Calculated properties

compound; space group; system; functional; adsorption energy of N by HSE06+D4 [eV]
Hf17Ge18; #4; (001)-oriented surface; the study of adsorption in HSE06+D4 (starting from r2SCAN's structures); -1.15